Crystal & Space group & Functional & Electronic density of states near the Fermi level (within about 0.4 eV) [states/eV per atom] & Spin polarization near the Fermi level [%] & Largest atomic spin magnetic moment [Bohr magnetons] \\
\hline
Fe4Pt & I4/m & BEEF-vdW & 0.721 & -48.85 & 2.696 \\